{"formula": "Sr2NbO4", "sg": "I4/mmm", "case": "-1% uniaxial strain along [110]", "xc": "r2SCAN", "lowest optical phonon frequency at Γ (imaginary shown as negative) [1/cm]": 89.62}
{"formula": "AuAsCO", "sg": "P21/m", "case": "on the lattice of AgAsCO", "xc": "rVV10", "average nearest-neighbour interatomic distance [Å]": 1.687, "average Au-site bond length (2 nearest neighbors) [Å]": 2.557}
{"formula": "3R-NbS2", "sg": "R3m", "case": "+0.75% shear strain between [11-20] and [1-100]", "xc": "r²SCAN+D3(BJ)", "lowest optical phonon frequency at Γ (imaginary shown as negative) [1/cm]": 219.1}
{"formula": "AuCd2InSe4", "sg": "Cm", "xc": "PBEsol+U", "calculated energy gap [eV]": 0.00}
{"formula": "LaGaF6", "sg": "R-3", "case": "on the lattice of LaRhF6", "xc": "r²SCAN0", "calculated smallest direct gap [eV]": 10.33}
{"formula": "Li2Ba2ZrS5", "sg": "C2/m", "case": "+1% biaxial strain in the (001) plane", "xc": "HSE06", "calculated energy gap [eV]": 1.91}
{"formula": "ordered Mg0.6Zn0.2Cd0.2", "sg": "Imm2", "case": "at 0.5 GPa", "xc": "HSE06", "volume per atom [Å³/atom]": 21.1}
{"formula": "ZrSi2C3", "sg": "Imm2", "case": "-1.5% uniaxial strain along [010]", "xc": "PBEsol", "calculated energy gap [eV]": 0.35}